Experiment gives Mn2O3 (ζ, perovskite, P-1) a band gap of 0.45 eV (direct). At the PBEsol+DMFT at 600 K, paramagnetic level, Mn2O3 (space group R-3) (double counting: following, kelvin: 600) shows a paramagnet's gap by DMFT of 2.7 eV, a paramagnet's largest lasting local moment along one axis by DMFT of 4.8 μB and a largest instantaneous local moment along one axis by DMFT of 4.81 μB.

According to PBEsol+DMFT at 600 K with a fixed double counting, paramagnetic, ScTaFe4 (space group F-43m) (double counting: fixed, kelvin: 600) has a paramagnet's gap by DMFT of 0.0 eV, a mass enhancement by DMFT of 2.0, an electronic heat capacity coefficient γ by DMFT, per formula unit of 52.0 mJ/(mol K²), a paramagnet's largest lasting local moment along one axis by DMFT of 0.8 μB and a largest instantaneous local moment along one axis by DMFT of 1.97 μB.

At the PBEsol+DMFT at 600 K with a fixed double counting, paramagnetic level, LuMn2SiC (space group Cmcm) (double counting: fixed, kelvin: 600) shows a paramagnet's gap by DMFT of 0.0 eV, a mass enhancement by DMFT of 2.1, an electronic heat capacity coefficient γ by DMFT, per formula unit of 31.0 mJ/(mol K²), a paramagnet's largest lasting local moment along one axis by DMFT of 1.0 μB and a largest instantaneous local moment along one axis by DMFT of 2.17 μB.

At the PBEsol+DMFT at 600 K with a fixed double counting, paramagnetic level, NaCo4Se4 (space group Pmm2) (double counting: fixed, kelvin: 600) shows a paramagnet's gap by DMFT of 0.0 eV, a mass enhancement by DMFT of 2.3, an electronic heat capacity coefficient γ by DMFT, per formula unit of 97.6 mJ/(mol K²), a paramagnet's largest lasting local moment along one axis by DMFT of 1.1 μB and a largest instantaneous local moment along one axis by DMFT of 1.75 μB.

At the PBEsol+DMFT at 600 K with a fixed double counting, paramagnetic level, Mn2Fe2Ge (space group I4/mmm) (double counting: fixed, kelvin: 600) shows a paramagnet's gap by DMFT of 0.0 eV, a paramagnet's largest lasting local moment along one axis by DMFT of 3.2 μB and a largest instantaneous local moment along one axis by DMFT of 3.48 μB.

At the PBEsol+DMFT at 600 K with a fixed double counting, paramagnetic level, NiNb4C2S4 (space group P2/m) shows a paramagnet's gap by DMFT of 0.0 eV, a mass enhancement by DMFT of 2.0, an electronic heat capacity coefficient γ by DMFT, per formula unit of 30.8 mJ/(mol K²), a largest instantaneous local moment along one axis by DMFT of 1.66 μB and a paramagnet's largest lasting local moment along one axis by DMFT of 0.6 μB.